Simulation summary

Within DFT-r2SCAN, kesterite ZnCu₂GeSe₄ is found to have a formation energy of -0.44 eV per atom. Within RPA@r²SCAN, silver aluminum oxide (AgAlO₂) (#122) is found to have a formation energy of -2.13 eV per atom. Within DFT-r2SCAN, intermetallic Li₉Zn₂ (#12) is found to have a formation energy of -0.06 eV per atom. Within DFT-PBEsol, intermetallic K₄CdZnSn₂ (#12) (ordered C2/m structure with 33% unlike-atom pairs) is found to have a formation energy of -0.18 eV per atom. Within optPBE-vdW, Hf₃Te₂Se (#155) is found to have a formation energy of -0.76 eV per atom. Within DFT-HSE06, CuNCO (#8) (remark: doubtful: it includes the strain energy of another functional's geometry) is found to have a formation energy of -0.28 eV per atom. Ga4N2PSb (Cm) was studied in MS0 (remark: doubtful: it includes the strain energy of another functional's geometry), where its formation energy equals 0.21 eV per atom. Within DFT-HSE06, intermetallic MnRh₂Ni₆ (#12) (remark: doubtful: it includes the strain energy of another functional's geometry) is found to have a formation energy of -0.12 eV per atom. Zr3CdC (Cmcm) was studied in TM (remark: doubtful: it includes the strain energy of another functional's geometry), where its formation energy equals -0.51 eV per atom. Within rMS-RPBEl, palladium platinum silicide (PdPt₃Si₄) (#2) (remark: doubtful: it includes the strain energy of another functional's geometry) is found to have a formation energy of -0.66 eV per atom. Sr2ZrPtO6 (I4/m) was studied in SevenNet-l3i5+D3(BJ) (machine-learned potential), where its formation energy equals -2.47 eV per atom. Within DFT-PBEsol, intermetallic TiCo₅Ni₄ (#123) is found to have a formation energy of 0.03 eV per atom.